Hf4ZnInN2 (space group P-6m2, no. 187) was studied in r2SCAN+rVV10+SOC, where its electronic DOS in a window of about ±0.2 eV centered on the Fermi energy equals 0.308 states/eV per atom.
Within PBEsol, GeSi3 (space group Cmcm, no. 63) (ε_biax = -2.25% in the (001) plane, all other strains zero) is found to have a ΔE vs. the undeformed cell of 14.90 meV/atom and an average in-plane stress (tensile positive) of -5.385 GPa.